formula, space group, system, functional, remark, result, lab value
Sn2MoTe5, "P-1, No. 2", -, r2SCAN+rVV10, -, ΔHf -0.23 eV atom⁻¹, -
FeRuO4, "I41md, No. 109", -, DFT-r2SCAN, -, maximal altermagnetic spin-splitting energy 0.67 eV; average altermagnetic (AM) splitting of opposite-spin bands 0.130 eV; energy of the lowest non-altermagnetic order relative to the lowest altermagnetic order 46.8 meV per magnetic atom, -
Hf2MoC3, "P-3m1, No. 164", -, DFT-r2SCAN, -, shear modulus G 207 GPa; Young's modulus E 498 GPa, -
Ni2Sn3O8, "R-3m, No. 166", start: r²SCAN, spin-polarised G0W0@r2SCAN (with r2SCAN+U's spin-orbit coupling added), -, spin–orbit-corrected G₀W₀(r²SCAN) bandgap 3.83 eV; CBM exchange splitting Δex (G₀W₀/r²SCAN + SOC) 0.00 eV; position of the lowest empty d state relative to the CBM from r²SCAN-based G₀W₀ with spin-orbit coupling 0.69 eV, -
ZrSnSiO6, "P2/c, No. 13", -, DFT-r2SCAN, -, average volume per atom 11.8 Å³/atom, -
SiTe3, P41, -, DFT-r2SCAN, -, total magnetic moment per atom 0.00 μ_B/atom, -
LiVP2O7, C2, -, r2SCAN+U, -, energy lowering from the most stable collinear to a spiral spin structure 0.0 meV per magnetic atom; magnitude of the spin-spiral wave vector q 0 ° per nm; departure from collinearity between the closest mutually rotated neighbouring moments in the spiral 0.00 degrees, -
YTiN2, "P63/mmc, No. 194", -, DFT-r2SCAN, -, average volume per atom 11.8 Å³/atom, -
Sr9Ni2Pd19, "P-3m1, No. 164", -, DFT-r2SCAN, -, B0 93 GPa, -
LaSc3Si3, "Cmcm, No. 63", -, DFT-r2SCAN, -, total magnetic moment per atom 0.00 μ_B/atom, -
Er2Re4Mn3B6, "R-3m, No. 166", -, DFT-r2SCAN, -, theoretical density 11.77 g/cm³; formation energy with respect to competing phases 31 meV atom⁻¹; N(EF) 0.43 per eV per atom, -
Bi2GeTe4, "R-3m, No. 166", -, vdW-DF3-opt2, -, total magnetic moment per atom 0.00 μ_B/atom, -
Mn2Sn3Si4, "I4/mmm, No. 139", -, DFT-r2SCAN, -, maximum local moment m_max 0.99 Bohr magnetons; μ_0M_s 0.00 T; magnitude of the spin polarisation of the Fermi-level density of states 0.00 %; E(lowest non-FM order) − E(FM) -105 meV per magnetic atom, -
V8Ru16ZnGe7, Fm-3m, -, DFT-r2SCAN, -, ΔHf -0.43 eV atom⁻¹, -
ZnFe3(P2O7)2, "P21/c, No. 14", -, r2SCAN+U, "not an altermagnet, but too close in energy to one to be ranked", current spin polarization along the optimal direction 0.00 %; maximal altermagnetic spin-splitting energy 0.00 eV; average altermagnetic (AM) splitting of opposite-spin bands 0.000 eV, -
MnMoF5, "C2/c, No. 15", (110) surface, r2SCAN+U, -, E_vac − E_VBM 6.80 eV, -
Fe5Co3Al20, "Amm2, No. 38", -, DFT-r2SCAN, -, ΔHf -0.30 eV atom⁻¹, -
Al6TaV3O16, "P1, No. 1", -, DFT-HSE06, -, ΔHf -3.00 eV atom⁻¹, -
BaInAlSi, "P21/c, No. 14", -, DFT-r2SCAN, -, theoretical density 4.69 g/cm³; formation energy with respect to competing phases 58 meV atom⁻¹; E_coh 3.59 eV atom⁻¹; N(EF) 0.03 per eV per atom, -
CoGaSn2Sb3, P1, -, r2SCAN+rVV10, -, theoretical density 6.52 g/cm³; formation energy with respect to competing phases 69 meV atom⁻¹; N(EF) 0.21 per eV per atom, -
Sm3S4, I-43d, -, DFT-PBEsol, -, f-electron excitation energy to the unoccupied bands in the Hubbard-I approximation 0.7 eV, -
Cu3WO6, Pa-3, -, r2SCAN+U, -, theoretical density 6.64 g/cm³; formation energy with respect to competing phases 21 meV atom⁻¹, "density 6620 kg/m³, or 6.62 g/cm³"
BiAlO3, "Pcca, No. 54", -, DFT-r2SCAN, -, average volume per atom 13.3 Å³/atom, -
ErZrSbO5, Pcca, -, r2SCAN+rVV10, -, ΔHf -3.13 eV atom⁻¹, -
Fr2InCmCl6, "Fm-3m, No. 225", -, HSEsol, -, computed Eg (direct) 3.66 eV; theoretical density 4.62 g/cm³; formation energy with respect to competing phases 44 meV atom⁻¹, -
Mn3OsB, P4mm, -, DFT-r2SCAN, -, theoretical density 10.10 g/cm³; formation energy with respect to competing phases 459 meV atom⁻¹; E_coh 4.60 eV atom⁻¹; N(EF) 0.52 per eV per atom, -
CoSbF6, "P-3, No. 147", -, r2SCAN+U+rVV10, -, computed energy band gap 3.82 eV, -
FeIn2AlO6, "P-6m2, No. 187", -, r2SCAN+U, -, ΔHf -2.22 eV atom⁻¹, -
FePdAl2, "Fm-3m, No. 225", -, DFT (LDA), the magnetic order is undecided, total magnetic moment per atom 0.00 μ_B/atom, -
Ca3C3Te, "Cmcm, No. 63", -, r2SCAN+rVV10, -, computed energy band gap 0.44 eV, -
RbFeO2, "Pna21, No. 33", transition: Néel, HSE06 fit to orders, -, "MFA antiferromagnetic ordering temperature T_N by total-energy mapping with the HSE06 hybrid functional 1263 K; θCW (HSE06, fit to magnetic configurations) -1322 K; width of the magnon spectrum from mapping HSE06 energies of magnetic orders onto a spin model 130 meV; magnon velocity from HSE06 energy mapping 41.1 km/s", -
TiSi2O5, "Immm, No. 71", -, r2SCAN+U, -, theoretical density 2.80 g/cm³; formation energy with respect to competing phases 180 meV atom⁻¹, -